With r²SCAN, we obtain for La5YO9 [P3m1, no. 156] (+6.75% shear strain between [0001] and [1-100]) (remark: doubtful) a CBM effective mass of 1.41 m₀.